Computed values

| Compound | Symmetry | Case | Functional | Work function [eV] |
|---|---|---|---|---|
| CoNiGeSi(010) slab | Pmc21, #26 | slab thickness = 5.9 Å | r²SCAN | 4.29 |
| LiFeAs | P4/nmm | (100) surface, 3.8 Å film | r²SCAN | 4.43 |